According to DFT-r2SCAN, hydrogen in an interstitial position in AlYSi in Cmcm, orthorhombic has a change in total magnetic moment of the cell on adding one H atom of 0.00 Bohr magnetons.